Calculated properties

Crystal & Symmetry & Functional & Calculated band gap [eV] \\
\hline
Na$_2$PbHgCl$_6$ & R3, No. 146 & DFT-HSE06 & 3.43 \\